Zn4Cu3La2Mg [No. 115] by DFT (LDA) -> near-Fermi-level density of states (DOS, window half-width ≈ 0.4 eV) 0.724 states/eV per atom
Au2Nb [No. 191], point defect Hf_Nb, 1-in-9 replacement by DFT-r2SCAN -> near-Fermi-level density of states (DOS, window half-width ≈ 0.4 eV) 0.335 states/eV per atom